First-principles data

HSE06 run on CrV2CN2 in #69, +1% biaxial strain in the (001) plane finished: density of states N(E) averaged over approximately E_F ± 0.4 eV = 0.209 states/eV per atom, spin polarization near E_F = 10.13 %, maximum site-projected spin moment = 2.133 μ_B
PBEsol run on PtNiGe2 in #6 finished: density of states N(E) averaged over approximately E_F ± 0.4 eV = 0.313 states/eV per atom
MS-PBEl run on VSn2PtSe8 in #156, -0.8% uniaxial strain along [0001] finished: density of states N(E) averaged over approximately E_F ± 0.4 eV = 0.319 states/eV per atom, spin polarization near E_F = 59.18 %, maximum site-projected spin moment = 1.772 μ_B
r2SCAN run on Ba2CuAuAs2 in #12 finished: density of states N(E) averaged over approximately E_F ± 0.4 eV = 0.133 states/eV per atom
rev-vdW-DF2 run on V2MoS8 in #35, at 1.5 GPa finished: density of states N(E) averaged over approximately E_F ± 0.4 eV = 0.366 states/eV per atom
PBEsol+SOC run on In2FeCo9N3 in #164 finished: density of states N(E) averaged over approximately E_F ± 0.4 eV = 0.807 states/eV per atom, maximum site-projected spin moment = 3.092 μ_B, maximum absolute m_orb over all atomic sites = 0.067 μ_B
LDA run on Ba3Ag3Cd2InGe6 in F222, +3.38% shear strain between [010] and [100] finished: density of states N(E) averaged over approximately E_F ± 0.4 eV = 0.273 states/eV per atom
MS1 run on Zr3TiCo4Ge4 in Pm, +2.4% uniaxial strain along [100] finished: density of states N(E) averaged over approximately E_F ± 0.4 eV = 0.653 states/eV per atom
r2SCAN run on NiBr2 in #205 (remark: not the ground state; doubtful) finished: density of states N(E) averaged over approximately E_F ± 0.4 eV = 0.889 states/eV per atom, second-order elastic constant C11 = 63.51 GPa, second-order elastic constant C12 = 68.35 GPa, second-order elastic constant C44 = 14.19 GPa
MGGAC run on LaCu2AsP in #63 finished: density of states N(E) averaged over approximately E_F ± 0.4 eV = 0.356 states/eV per atom
SG4 run on YCu2Bi2Te2O4 in #139 finished: density of states N(E) averaged over approximately E_F ± 0.4 eV = 0.159 states/eV per atom
HSE06 run on Ta3V7FeAl in #156, on the lattice of Ta3Mn7FeAl finished: density of states N(E) averaged over approximately E_F ± 0.4 eV = 0.656 states/eV per atom
r2SCAN run on CrBiSe2 in #166, on the lattice of CrBiS2 finished: density of states N(E) averaged over approximately E_F ± 0.4 eV = 0.175 states/eV per atom, maximum site-projected spin moment = 2.859 μ_B
OFR2 run on YLuCr2O8 in #119, no spin finished: density of states N(E) averaged over approximately E_F ± 0.4 eV = 0.783 states/eV per atom
PBEsol run on m-Nb12O29 finished: density of states N(E) averaged over approximately E_F ± 0.4 eV = 0.176 states/eV per atom
LDA run on Ag2Sn3Pb in #224 (remark: doubtful) finished: density of states N(E) averaged over approximately E_F ± 0.4 eV = 0.596 states/eV per atom